Simulation summary

## H/Si(110) (H-capped everywhere but the reacting site), gain peak (mostly the scissor of PH2 bonded to Si) in the infrared difference spectrum (after less before, reacting groups only, field normal to the surface, 20 cm-1 line width) of the step PH3(g) → PH2* + H* (at two bonded surface atoms (bare Si and bare Si)), 1.3 nm² per periodic cell
r²SCAN+rVV10 results
remark: not checked against measurements; this method's intensities are noisy on Si and Ge, and weak ones by twofold or more; the product may have lower forms
IR intensity gain per cell, expressed as a single line of equal peak height: 1.4 km/mol

## a-SiO2 terminated by OH at an areal density of 4.1 nm⁻², gain peak (mostly the O-C stretch of CH3 bonded to O) in the infrared difference spectrum (after less before, reacting groups only, field normal to the surface, 20 cm-1 line width) of the step O-H* + Si(nPr)(OMe)3 → O-Si(nPr)(OMe)2* + MeOH, 1.5 nm² per periodic cell
r²SCAN+rVV10 results
remark: not checked against measurements; one small patch, and a learned potential made the glass; the product may have lower forms
IR intensity gain per cell, expressed as a single line of equal peak height: 60 km/mol